First-principles data

According to r2SCAN+rVV10, a (001) slab of LaMnSi2 in Cmcm, orthorhombic (slab thickness = 4.0 Å) has a mean density of states in a window of roughly ±0.2 eV centred on EF of 0.464 states/eV per atom, a spin polarization near the Fermi level of -12.78 % and a maximum spin magnetic moment on a single atom of 3.385 μ_B.
According to revPBE, a (010) slab of titanium monosilicide (TiSi) in Cmmm, orthorhombic (slab thickness = 8.3 Å) has a mean density of states in a window of roughly ±0.2 eV centred on EF of 0.901 states/eV per atom.
According to DFT (LDA), Ge2Si in I4/mmm, tetragonal (remark: doubtful: the k-mesh, or the interpolation on it, may be too coarse) has a mean density of states in a window of roughly ±0.2 eV centred on EF of 0.422 states/eV per atom and an average band velocity magnitude at EF of 12.06 10⁵ m/s.
According to DFT (LDA), a (111) slab of copper (Cu) in Fm-3m, cubic (slab thickness = 12.6 Å) has a mean density of states in a window of roughly ±0.2 eV centred on EF of 0.302 states/eV per atom.
At the DFT-PBE level, a (001) slab of RuCo5 in P2/m, monoclinic (slab thickness = 18.6 Å) shows a mean density of states in a window of roughly ±0.2 eV centred on EF of 1.173 states/eV per atom, a spin polarization near the Fermi level of -48.24 % and a maximum spin magnetic moment on a single atom of 1.936 μ_B.
According to DFT-r2SCAN, a (11-20) slab of CoPdNi in P3m1, trigonal (slab thickness = 6.6 Å) has a mean density of states in a window of roughly ±0.2 eV centred on EF of 0.767 states/eV per atom, a spin polarization near the Fermi level of -63.66 % and a maximum spin magnetic moment on a single atom of 2.162 μ_B.
At the DFT-PBE level, B1 zirconium nitride shows a mean density of states in a window of roughly ±0.2 eV centred on EF of 0.324 states/eV per atom and an average band velocity magnitude at EF of 10.44 10⁵ m/s.
At the vdW-DF-C09 level, a (100) slab of ruthenium dioxide (RuO2) in P42/mnm, tetragonal (slab thickness = 4.5 Å) shows a mean density of states in a window of roughly ±0.2 eV centred on EF of 0.945 states/eV per atom.
According to DFT-r2SCAN, 3C-silver has a mean density of states in a window of roughly ±0.2 eV centred on EF of 0.263 states/eV per atom and an average band velocity magnitude at EF of 14.52 10⁵ m/s.
At the DFT-PBE level, the (110) surface of AuIn4 in Ccce (8.6 Å film) shows a mean density of states in a window of roughly ±0.2 eV centred on EF of 0.419 states/eV per atom.
According to DFT-PBE, a (110) slab of MgAg2Al in Fm-3m, cubic (slab thickness = 6.9 Å) has a mean density of states in a window of roughly ±0.2 eV centred on EF of 0.356 states/eV per atom.
According to DFT-r2SCAN, MoFe2B4 in Immm, orthorhombic has a mean density of states in a window of roughly ±0.2 eV centred on EF of 0.396 states/eV per atom, a spin polarization near the Fermi level of -44.86 % and a maximum spin magnetic moment on a single atom of 1.108 μ_B.
At the DFT (LDA) level, corundum vanadium sesquioxide (remark: doubtful) shows a mean density of states in a window of roughly ±0.2 eV centred on EF of 0.382 states/eV per atom and a spin polarization near the Fermi level of 8.55 %.
At the rev-vdW-DF2 level, a (100) slab of ordered TiSi0.5Ge1.5 in C2, monoclinic (slab thickness = 6.5 Å) shows a mean density of states in a window of roughly ±0.2 eV centred on EF of 0.677 states/eV per atom.
At the WC level, HfZr2N3 in P-3m1, trigonal shows a mean density of states in a window of roughly ±0.2 eV centred on EF of 0.292 states/eV per atom.
According to r2SCAN+SOC, a (11-20) film of HfZr (about 10 Å thick) (remark: doubtful) has a mean density of states in a window of roughly ±0.2 eV centred on EF of 0.663 states/eV per atom.
According to DFT-PBE, a (100) slab of MoPt2-type VPt2 (slab thickness = 9.6 Å) has a mean density of states in a window of roughly ±0.2 eV centred on EF of 0.959 states/eV per atom.
According to revPBE, K2PdF4 in I4/mmm has a mean density of states in a window of roughly ±0.2 eV centred on EF of 0.257 states/eV per atom.
According to DFT-PBEsol, Sr in Im-3m has a mean density of states in a window of roughly ±0.2 eV centred on EF of 1.133 states/eV per atom and an average band velocity magnitude at EF of 2.944 10⁵ m/s.
According to DFT-PBE, TaNbC in P3m1, trigonal has a mean density of states in a window of roughly ±0.2 eV centred on EF of 0.291 states/eV per atom.
At the DFT (LDA) level, a (001) slab of Al2Cu in P2/m, monoclinic (slab thickness = 13.2 Å) shows a mean density of states in a window of roughly ±0.2 eV centred on EF of 0.361 states/eV per atom.
According to r2SCAN+rVV10, B2 ScAg in Pm-3m has a mean density of states in a window of roughly ±0.2 eV centred on EF of 0.689 states/eV per atom and an average band velocity magnitude at EF of 5.385 10⁵ m/s.
At the BLYP level, a (001) slab of rock-salt scandium monocarbide (slab thickness = 18.5 Å) shows a mean density of states in a window of roughly ±0.2 eV centred on EF of 0.770 states/eV per atom.
At the DFT (LDA) level, the (010) surface of Fe5Ni in Cmmm (18.1 Å film) shows a mean density of states in a window of roughly ±0.2 eV centred on EF of 1.316 states/eV per atom, a spin polarization near the Fermi level of -36.64 % and a maximum spin magnetic moment on a single atom of 2.652 μ_B.